Computed values

rhombohedral PuK₂CsCl₆ in R3 by r²SCAN+U -> number of electrons in occupied 5p states per Cs atom 6.0, barycentre of the filled part of the Cs 5p band referenced to the valence band edge Ev -7.64 eV, number of electrons in occupied 3p states per K atom 6.0, barycentre of the filled part of the K 3p band referenced to the valence band edge Ev -12.83 eV, number of electrons in occupied 6d states per Pu atom 1.8, number of electrons in occupied 5f states per Pu atom 5.2
monoclinic AcNaH₂F₆ in C2/c by r²SCAN -> number of electrons in occupied 6d states per Ac atom 0.8, barycentre of the filled part of the Ac 6d band referenced to the valence band edge Ev -1.89 eV, number of electrons in occupied 5f states per Ac atom 0.4, barycentre of the filled part of the Ac 5f band referenced to the valence band edge Ev -1.42 eV, number of electrons in occupied 1s states per H atom 0.3, barycentre of the filled part of the H 1s band referenced to the valence band edge Ev -5.55 eV
orthorhombic AcAsS₃ in Pna2₁ by r²SCAN+rVV10 -> number of electrons in occupied 6d states per Ac atom 1.7, number of electrons in occupied 5f states per Ac atom 0.4, barycentre of the filled part of the Ac 5f band referenced to the valence band edge Ev -2.82 eV, number of electrons in occupied 4s states per As atom 1.8, barycentre of the filled part of the As 4s band referenced to the valence band edge Ev -10.37 eV, number of electrons in occupied 4p states per As atom 2.7
monoclinic SnSbF₅ in Cc by r²SCAN -> number of electrons in occupied 5s states per Sn atom 1.7, barycentre of the filled part of the Sn 5s band referenced to the valence band edge Ev -2.90 eV, number of electrons in occupied 5p states per Sn atom 0.8, barycentre of the filled part of the Sn 5p band referenced to the valence band edge Ev -3.25 eV, number of electrons in occupied 5s states per Sb atom 1.7, barycentre of the filled part of the Sb 5s band referenced to the valence band edge Ev -5.59 eV
SnGeMoO6 in P42nm by r²SCAN -> number of electrons in occupied 4p states per Ge atom 0.9, barycentre of the filled part of the Ge 4p band referenced to the valence band edge Ev -6.99 eV, number of electrons in occupied 4d states per Mo atom 3.8, barycentre of the filled part of the Mo 4d band referenced to the valence band edge Ev -3.99 eV, number of electrons in occupied 2p states per O atom 5.0, barycentre of the filled part of the O 2p band referenced to the valence band edge Ev -5.01 eV
orthorhombic Ni₄Zr₂HfSi₄ in Immm by r²SCAN -> number of electrons in occupied 5d states per Hf atom 3.3, centroid of the occupied Hf 5d PDOS (EF = 0) -2.79 eV, number of electrons in occupied 4d states per Zr atom 3.2, centroid of the occupied Zr 4d PDOS (EF = 0) -3.05 eV, number of electrons in occupied 3d states per Ni atom 8.9, centroid of the occupied Ni 3d PDOS (EF = 0) -2.51 eV
BaAgGe in Imm2 by r²SCAN -> number of electrons in occupied 5p states per Ba atom 6.0, centroid of the occupied Ba 5p PDOS (EF = 0) -14.17 eV, number of electrons in occupied 4d states per Ag atom 9.8, centroid of the occupied Ag 4d PDOS (EF = 0) -5.24 eV, number of electrons in occupied 4s states per Ge atom 1.7, centroid of the occupied Ge 4s PDOS (EF = 0) -8.40 eV
monoclinic C₂H₁₄B₂N₂ in P2₁/c by r²SCAN+rVV10 -> number of electrons in occupied 2p states per C atom 3.2, barycentre of the filled part of the C 2p band referenced to the valence band edge Ev -3.88 eV, number of electrons in occupied 1s states per H atom 0.8, barycentre of the filled part of the H 1s band referenced to the valence band edge Ev -3.49 eV, number of electrons in occupied 2p states per B atom 2.3, barycentre of the filled part of the B 2p band referenced to the valence band edge Ev -1.31 eV
monoclinic GaAu₃Sr₃ in C2/m by r²SCAN -> number of electrons in occupied 5d states per Au atom 9.8, centroid of the occupied Au 5d PDOS (EF = 0) -4.75 eV, number of electrons in occupied 4s states per Ga atom 1.6, centroid of the occupied Ga 4s PDOS (EF = 0) -6.03 eV, number of electrons in occupied 4p states per Ga atom 2.7, centroid of the occupied Ga 4p PDOS (EF = 0) -2.47 eV
monoclinic Au₂BaGeTe₂Se₂ in C2 by r²SCAN+rVV10 -> number of electrons in occupied 4p states per Ge atom 2.3, number of electrons in occupied 5s states per Te atom 1.8, barycentre of the filled part of the Te 5s band referenced to the valence band edge Ev -11.43 eV, number of electrons in occupied 5p states per Te atom 4.5, barycentre of the filled part of the Te 5p band referenced to the valence band edge Ev -2.90 eV, number of electrons in occupied 4p states per Se atom 4.7
monoclinic Ga₁₁PdSr in C2/m by r²SCAN -> number of electrons in occupied 4d states per Pd atom 9.2, centroid of the occupied Pd 4d PDOS (EF = 0) -3.95 eV, number of electrons in occupied 4s states per Ga atom 1.2, centroid of the occupied Ga 4s PDOS (EF = 0) -5.73 eV, number of electrons in occupied 4p states per Ga atom 2.0, centroid of the occupied Ga 4p PDOS (EF = 0) -4.06 eV
triclinic Au₃SrSb₂ in P1̄ by r²SCAN+rVV10 -> number of electrons in occupied 5d states per Au atom 9.7, centroid of the occupied Au 5d PDOS (EF = 0) -4.88 eV, number of electrons in occupied 5s states per Sb atom 1.8, centroid of the occupied Sb 5s PDOS (EF = 0) -9.92 eV, number of electrons in occupied 5p states per Sb atom 3.9, centroid of the occupied Sb 5p PDOS (EF = 0) -3.56 eV